Simulation summary

compound, space group, case, method, volume [Å³/atom]
SnSi₂O₆, #5, -, CHGNet 0.3.0 (machine-learned potential), 15.7
Ga₂InAs₃, #156, +1.6% biaxial strain in the (10-10) plane, DFT-PBEsol, 25.0